DFT results

rev-vdW-DF2 predicts that CHCHC adsorbed on the Ru(10-15) surface has a smallest bond length between C of the adsorbate and Ru of the surface of 1.99 Å, a longest intra-adsorbate C-C bond length of 1.44 Å and a C–H bond distance in the adsorbate of 1.10 Å.